HfSiCSn in Pmm2
functional: rev-vdW-DF2
formation energy: 0.38 eV atom⁻¹

tetragonal CoIr in No. 99
functional: PET-OMat-S (machine-learned potential)
formation energy: 0.05 eV atom⁻¹

trigonal CdZn2O3 in No. 156
functional: PBEsol
formation energy: -1.29 eV atom⁻¹

AlTaTe4 in P-6m2
functional: MACE-MPA-0 (machine-learned potential)
remark: doubtful: it includes the strain energy of another functional's geometry
formation energy: -0.21 eV atom⁻¹

tetragonal Ba2NbSnO6 in No. 123
functional: SevenNet-0 (machine-learned potential)
formation energy: -2.52 eV atom⁻¹

In5P3As2 in R3m
functional: r²SCAN
remark: doubtful: it includes the strain energy of another functional's geometry
formation energy: -0.37 eV atom⁻¹

monoclinic PbSiGe in No. 8
functional: r2SCAN+SOC
remark: doubtful: it includes the strain energy of another functional's geometry
formation energy: 0.24 eV atom⁻¹

monoclinic LuInGa2O6 in No. 8
functional: PBE
remark: doubtful
formation energy: -2.15 eV atom⁻¹

monoclinic V2SeS in No. 12
functional: PBEsol
formation energy: -0.83 eV atom⁻¹

Al4AsP3 in P-43m
functional: PET-MAD-S 1.6 (machine-learned potential)
formation energy: -0.70 eV atom⁻¹

tetragonal Mg4SeTe3 in No. 115
functional: PBEsol+D3(BJ)
remark: doubtful: it includes the strain energy of another functional's geometry
formation energy: -0.84 eV atom⁻¹

hexagonal WSeTe in No. 187
functional: PBE+D3(BJ)
formation energy: -0.28 eV atom⁻¹

In4Te2SeS in P3m1, P3m1 order with 12% unlike pairs
functional: LDA
remark: doubtful: it includes the strain energy of another functional's geometry
formation energy: -0.40 eV atom⁻¹

rhombohedral PbSiN2 in No. 160
functional: LDA
remark: doubtful: it includes the strain energy of another functional's geometry
formation energy: -0.41 eV atom⁻¹

tetragonal Hf2CS2 in No. 139
functional: r2SCAN+D3(BJ)
formation energy: -1.09 eV atom⁻¹

monoclinic CoPdGe2 in No. 4
functional: LDA
formation energy: -0.24 eV atom⁻¹

TiN in P63/mmc
functional: PBE
remark: doubtful: it includes the strain energy of another functional's geometry
formation energy: -1.58 eV atom⁻¹
expt.: TiN (cubic, Fm-3m): formation enthalpy = -338 kJ/mol, or -1.75 eV/atom (298 K)

GeSb2Se2Te2, two-dimensional crystal
functional: PBEsol
formation energy: -0.16 eV atom⁻¹

cubic WOs2Al in No. 225
functional: PBE
formation energy: -0.12 eV atom⁻¹

MnNiGeSn in F-43m
functional: PW91
remark: doubtful: it includes the strain energy of another functional's geometry
formation energy: 0.30 eV atom⁻¹

tetragonal AuIn2 in No. 139
functional: SevenNet-0 (machine-learned potential)
formation energy: -0.10 eV atom⁻¹
expt.: AuIn2 (Fm-3m): formation enthalpy = -0.26 eV/atom (298.15 K)

trigonal Ba3Zr2HfO9 in No. 164
functional: SevenNet-l3i5 (machine-learned potential)
formation energy: -3.28 eV atom⁻¹

cubic InCd3 in No. 221
functional: PET-OMat-S (machine-learned potential)
formation energy: 0.02 eV atom⁻¹

IrPdGe in P-62m
functional: SevenNet-l3i5 (machine-learned potential)
formation energy: -0.32 eV atom⁻¹

rhombohedral ScGaAl2O6 in No. 155, R32-type order, 75% pairs of dissimilar atoms
functional: SevenNet-l3i5 (machine-learned potential)
formation energy: -2.79 eV atom⁻¹

tetragonal YGa2AlN4 in No. 111
functional: LDA
remark: doubtful: it includes the strain energy of another functional's geometry
formation energy: -1.06 eV atom⁻¹

rhombohedral Fe2CoNi2 in No. 166
functional: MACE-MPA-0 (machine-learned potential)
formation energy: 0.02 eV atom⁻¹

Na4Br3Cl in Pm-3m
functional: PET-OMAD-S (machine-learned potential)
formation energy: -1.70 eV atom⁻¹

BaFe2TiO6 in R3
functional: TPSS
remark: doubtful: it includes the strain energy of another functional's geometry
formation energy: -2.09 eV atom⁻¹

Ba2CaTi3O9 in Cmmm
functional: PBEsol
formation energy: -3.20 eV atom⁻¹

Mg2GeSiO6 in R3
functional: r²SCAN
formation energy: -2.70 eV atom⁻¹

orthorhombic SnSi2C3 in No. 44
functional: r2SCAN+rVV10
remark: doubtful: it includes the strain energy of another functional's geometry
formation energy: 0.58 eV atom⁻¹